Q: What does HSE06 hybrid DFT give for MnIn$_3$Cl$_5$ (I4/mcm)?
A: The sizes of the largest moments within atomic spheres (Mn) is 4.33 μB.

Q: What does r2SCAN meta-GGA give for Y$_3$PN$_5$ (I4/mcm)?
A: The shear modulus is 81.3 GPa, the Young's modulus is 210 GPa, the Poisson ratio is 0.29, the density is 5.57 g/cm³, the hydrostatic bulk modulus is 166 GPa and the universal anisotropy index is 0.27.

Q: What does r2SCAN meta-GGA give for lanthanum copper oxyselenide (P4/nmm)?
A: The bulk over shear modulus is 2.47, the longitudinal sound speed is 4.32 km/s, the transverse sound speed is 2.21 km/s, the mean sound speed is 2.48 km/s, the Debye temperature is 281 K and the minimum lattice thermal conductivity is 0.71 W/(m K).

Task: estimate the r2SCAN meta-GGA result for Rb$_2$YOs$_3$O$_{12}$ (R$\bar{3}$m).
Answer: sizes of spin moments (with spin-orbit coupling, Os) 0.27 μB and net spin moment (with spin-orbit coupling) 2.17 μB per formula unit

Task: estimate the r2SCAN meta-GGA result for HfFeZn2 (Cmcm).
Answer: resistivity times mean free path along worst axis 15.7 ×10⁻¹⁶ Ω m² and spin polarisation of current 46 %

Task: estimate the r2SCAN meta-GGA result for ThPb3 (Pm-3m).
Answer: absorption of a small sphere in water (400 to 700 nm) 12 μm²/μm³ and absorption of a small sphere in water (700 to 1350 nm) 4.5 μm²/μm³

Q: What does r2SCAN meta-GGA give for V2Co3Ir3 (Pmmm)?
A: The formation energy is -0.28 eV/atom.

Task: estimate the r2SCAN+rVV10 result for TiTaS$_4$ (C2/m).
Answer: reflectance (450 nm) 26 %, reflectance (550 nm) 40 %, reflectance (633 nm) 39 % and reflectance (650 nm) 39 %

Q: What does r2SCAN meta-GGA give for LaZn$_7$ (Immm)?
A: The electrons per atom (filled shells, La 5d) is 3.0, the band centre from the Fermi level (filled shells, La 5d) is -1.97 eV, the electrons per atom (filled shells, La 4f) is 0.2, the band centre from the Fermi level (filled shells, La 4f) is -1.35 eV, the electrons per atom (filled shells, Zn 3d) is 10 and the band centre from the Fermi level (filled shells, Zn 3d) is -7.44 eV.

Q: What does r2SCAN meta-GGA give for Sr2Ga2Al (C2/m)?
A: The elastic constant (C11) is 68.5 GPa, the elastic constant (C12) is 19.7 GPa, the elastic constant (C13) is 24.5 GPa, the elastic constant (C22) is 80.9 GPa, the elastic constant (C23) is 22.4 GPa and the elastic constant (C33) is 71.9 GPa.

Task: estimate the r2SCAN meta-GGA result for Ca2Ni3PdAs4 (P-4m2).
Answer: electrons per atom (filled shells, As 4p) 4.0 and band centre from the Fermi level (filled shells, As 4p) -3.94 eV

Q: What does r2SCAN meta-GGA give for Y3Mg3Rh2Ir (P-62m)?
A: The bulk modulus is 90 GPa.

Q: What does r2SCAN meta-GGA give for Ca2Ir5Si4 (Fmmm)?
A: The resistivity times mean free path along worst axis is 49.3 ×10⁻¹⁶ Ω m².

Task: estimate the r2SCAN meta-GGA result for SrPbGa4O8 (Imm2).
Answer: nearest neighbours (Ga–O) 1.83 Å, nearest neighbours (Pb–O) 2.43 Å and nearest neighbours (Sr–O) 2.50 Å

Task: estimate the r2SCAN meta-GGA result for ZrPdPtAu (I$\bar{4}$m2).
Answer: colour CIELAB (L*) 77, colour CIELAB (a*) 3, colour CIELAB (b*) -2 and colour CIELAB (C*) 4

Task: estimate the r2SCAN meta-GGA result for NiCuIn4 (I4/mcm).
Answer: wavelength (dip in reflectance) 520 nm and reflectance (dip in reflectance) 62 %

Q: What does r2SCAN+U give for FeScTeO$_6$ (P4$_2$nm)?
A: The mean electron effective mass is 4.10 m_e.

Q: What does HSE06 hybrid DFT give for Li$_3$Cu$_4$SnO$_8$ (C2/m)?
A: The sizes of the largest moments within atomic spheres (Cu) is 0.75 μB and the sizes of the largest moments within atomic spheres (O) is 0.12 μB.

Q: What does r2SCAN meta-GGA give for GdPt$_2$Sn (P6$_3$/mmc)?
A: The shear modulus is 51.3 GPa, the Young's modulus is 137 GPa, the Poisson ratio is 0.33, the density is 13.5 g/cm³, the hydrostatic bulk modulus is 136 GPa and the universal anisotropy index is 0.10.

Task: estimate the r2SCAN+U result for chromium orthoniobate (C2/m).
Answer: mean Bader charge (Cr) 1.92 e, mean Bader charge (Nb) 2.84 e and mean Bader charge (O) -1.19 e

Q: What does r2SCAN meta-GGA give for Ag$_2$MnAsS$_4$ (I$\bar{4}$)?
A: The formation energy is -0.32 eV/atom.

Task: estimate the r2SCAN meta-GGA result for Li8SbS6 (R-3).
Answer: volume 16.9 Å³/atom

Q: What does r2SCAN+rVV10 give for Ba$_2$La$_4$Sb$_3$O$_2$ (I4/mmm)?
A: The permittivity at 633 nm (ε1) is 5.5 and the permittivity at 633 nm (ε2) is 4.5.

Task: estimate the r2SCAN meta-GGA result for Ca$_2$Au$_2$In$_3$Al (Cm).
Answer: permittivity at 633 nm (ε1) -1.6 and permittivity at 633 nm (ε2) 22

Q: What does r2SCAN meta-GGA give for RbMg(CO$_3$)F (P$\bar{6}$2m)?
A: The quadrupole coupling size (Mg) is 5.34 MHz, the highest NQR line (Mg) is 1.58 MHz, the field gradient Vzz (F) is 5.17 ×10²¹ V/m² and the field gradient's asymmetry (F) is 0.08.

Task: estimate the r2SCAN+U result for CsPb$_2$PuO$_6$ (R3).
Answer: field gradient Vzz (Cs) 11.2 ×10²¹ V/m², field gradient's asymmetry (Cs) 0.00, quadrupole coupling size (Cs) 0.933 MHz and highest NQR line (Cs) 0.200 MHz

Task: estimate the r2SCAN+rVV10 result for Y$_6$SiAs$_2$Te$_3$ (C2/m).
Answer: volume 26.8 Å³/atom

Q: What does r2SCAN meta-GGA give for titanium aluminium carbide 312 (P6$_3$/mmc)?
A: The permittivity at 633 nm (ε1) is 6.0 and the permittivity at 633 nm (ε2) is 18.

Q: What does r2SCAN meta-GGA give for La$_3$NiSi$_3$ (Imm2)?
A: The states at the Fermi level per eV per atom of its element (La 5d) is 0.85, the states at the Fermi level per eV per atom of its element (La 4f) is 0.074, the states at the Fermi level per eV per atom of its element (Ni 3d) is 0.39 and the states at the Fermi level per eV per atom of its element (Si 3p) is 0.25.

Task: estimate the r2SCAN meta-GGA result for SrVAsO$_6$ (P$\bar{3}$1c).
Answer: shear modulus 49.5 GPa, Young's modulus 130 GPa, Poisson ratio 0.31, density 4.51 g/cm³, hydrostatic bulk modulus 107 GPa and universal anisotropy index 1.8

Task: estimate the r2SCAN+rVV10 result for CdZnAsBr (R3m).
Answer: interband ε2 (0.5 eV) 1.1, interband ε2 (0.75 eV) 0.67, interband ε2 (1 eV) 0.48, interband ε2 (1.25 eV) 0.39, interband ε2 (1.5 eV) 0.31 and interband ε2 (2 eV) 2.0

Task: estimate the r2SCAN meta-GGA result for Li$_3$Ge$_2$Cl$_7$ (Cmc2$_1$).
Answer: formation energy -1.44 eV/atom